## tetragonal Ca2LuGeN in P4/mmm
r2SCAN results
density of states within about 0.4 eV of the Fermi energy: 0.058 states/eV per atom

## tetragonal Ti2CdAu in P4mm, 1:1 superlattice
rMS-RPBEl results
remark: doubtful: it includes the strain energy of another functional's geometry
enthalpy of formation: -0.29 eV/atom